First-principles data

Formula; Space group; Functional; Result
N2TeTh2; I4/mmm; r2SCAN; "Frohlich constant for electrons 1.36; electron polaron binding energy 52 meV; effective mass of the electron polaron 0.76 m₀; Fröhlich electron-phonon coupling parameter for holes 1.38; polaron binding energy Ep (holes) 53 meV; polaron mass for holes 0.67 m₀"
rippite (KNbO7Si2); -; r2SCAN; "highest longitudinal piezoelectric constant e 1.30 C/m2; effective d33 along the optimum direction 13.0 pC/N; largest shear piezoelectric modulus d 11.2 pC/N; hydrostatic d coefficient magnitude 9.6 pC/N; effective g33 along the optimum direction 166 mV m/N; max. thickness-mode k² 19.4 %"